DFT results

chd adsorbed on Rh(111) precovered with 1.9 (Cp) per nm², 1.57 nm² cell, chd: 1,3-cyclohexadiene | rev-vdW-DF2 (remark: this method missed its lab check on clean surfaces; the clean surface's cell may differ in width) | adsorption energy relative to that on the clean surface (positive = destabilized): 0.25 eV
RuOF$_4$(ads) on B-precovered Ru(0001) with an B areal density of 23.6 × 10^14 cm⁻², 1.02 nm² cell | optB88-vdW//rev-vdW-DF2 (remark: the same calculation in rev-vdW-DF2 missed its lab check on clean surfaces; it may split as it lands; the layer has a lower arrangement that the search missed; the search may have missed a lower arrangement of the layer; it binds differently on the clean surface) | adsorption energy relative to that on the clean surface (positive = destabilized): -0.19 eV
H$_2$ adsorbed on a (211) iridium surface already carrying 2.2 ethylcyclopentadienyl ligands per square nanometer, 1.82 nm² cell | RPBE//rev-vdW-DF2 (remark: the same calculation in rev-vdW-DF2 missed its lab check on clean surfaces; an adsorbed state may be short-lived; it may split as it lands; the clean surface's cell may differ in width) | adsorption energy relative to that on the clean surface (positive = destabilized): 0.03 eV
chd adsorbed on Mo(110) precovered with 2.3 (EtCp) per nm², 1.75 nm² cell, chd: 1,3-cyclohexadiene | optB88-vdW//rev-vdW-DF2 (remark: the same calculation in rev-vdW-DF2 missed its lab check on clean surfaces; the clean surface's cell may differ in width) | adsorption energy relative to that on the clean surface (positive = destabilized): 1.51 eV